Simulation summary

SrHf2N3 (space group P-3m1); DFT-r2SCAN; ρ_calc 10.15 g/cm³; formation energy ΔEcp relative to the most competing phases -6 meV per atom; atomisation energy per atom 6.54 eV atom⁻¹; DOS(EF) 0.20 per eV per atom
RbKWO4 (space group P3m1); DFT-r2SCAN; ρ_calc 4.45 g/cm³; formation energy ΔEcp relative to the most competing phases 15 meV per atom; atomisation energy per atom 5.34 eV atom⁻¹
HgBrCl (space group Cmc21); r2SCAN+rVV10; ρ_calc 5.93 g/cm³; formation energy ΔEcp relative to the most competing phases 6 meV per atom; atomisation energy per atom 1.87 eV atom⁻¹; vs expt.: HgBrCl (phase not stated): density 5.72 g/cm³
Cs3AgO (space group P63/mmc); DFT-r2SCAN; ρ_calc 4.27 g/cm³; formation energy ΔEcp relative to the most competing phases 28 meV per atom; atomisation energy per atom 2.23 eV atom⁻¹